Computed values

Compound  Case  Theory  Remark  Result
the gas-phase reaction Si(CH3)3(OCH(CH2N(CH3)2)(CH3)) → Si(CH3)3(OCHCH3) + CH3N(CH2)CH3  -  RPBE//PBE0-D3(BJ)  not checked against measurements  enthalpy of reaction at 298 K 236.3 kJ/mol
gas-phase reaction Ir(acac)(cod) → Ir(cod) + acac  acac: acetylacetonate, cod: 1,5-cyclooctadiene  CCSD(T)//PBE0-D3(BJ)  not checked against measurements  enthalpy of reaction at 298 K 496.0 kJ/mol
the gas-phase reaction WH2Cp2 → WCp2 + H2  -  rev-vdW-DF2//PBE0-D3(BJ)  not checked against measurements  enthalpy of reaction at 298 K 187.7 kJ/mol
gas-phase reaction HfCpCl3 + SiH(NH2)3 → HfHCl3 + Si(NH2)3(cyclo[CHCHCHCHCH])  second reactant: a molecular model of a hydride on nitride; surface modeled: silicon nitride  PW6B95-D3(BJ)//ωB97X-D3(BJ)  not checked against measurements  ΔH_rxn at 298 K 200.4 kJ/mol